Computed values

| Formula | Space group | System | Theory | Remark | Result |
|---|---|---|---|---|---|
| G-lanthanum disilicate | No. 14 | n-type carriers | r2SCAN + SOC | The electrons are so heavy that they may hop rather than move in bands, which the calculation assumes | absolute Seebeck coefficient S(T = 600 K) at doping level N = 1e+18 cm⁻³ -828 μV K⁻¹; absolute Seebeck coefficient S(T = 600 K) at doping level N = 1e+19 cm⁻³ -630 μV K⁻¹; absolute Seebeck coefficient S(T = 600 K) at doping level N = 1e+20 cm⁻³ -431 μV K⁻¹; absolute Seebeck coefficient S(T = 600 K) at doping level N = 1e+21 cm⁻³ -233 μV K⁻¹ |
| Ta3Sb | No. 223 | n-type carriers | r2SCAN + SOC | The undoped crystal's own electrons and holes change the coefficient by 10 μV/K or more up to 10²¹ per cm³ at 300 K, up to 10²¹ at 600 K and up to 10²¹ at 900 K, and the second set's often at heavier doping and lower temperature too. Those values, of which some even have their sign reversed, hang on the overlap, and on giving electrons and holes the same relaxation time. HSE06 gives these bands no gap | maximum PF/τ at room temperature 0.99 ×10¹⁰ W/(m K² s); maximum PF/τ at 600 K 2.9 ×10¹⁰ W/(m K² s); maximum PF/τ at 900 K 3.9 ×10¹⁰ W/(m K² s) |
| hexagonal gadolinium indate | - | for T = 600 K | r2SCAN | - | phonon thermal conductivity along the a axis 5.6 W/mK; lattice thermal conductivity along [010] 5.6 W/mK; lattice thermal conductivity along the c axis 6.3 W/mK |
| tin(II) tetrafluoroborate (Sn(BF4)2) | No. 12 | - | r2SCAN+rVV10 | has imaginary modes; without LO-TO splitting | highest optical phonon frequency at Γ 1076 cm-1 |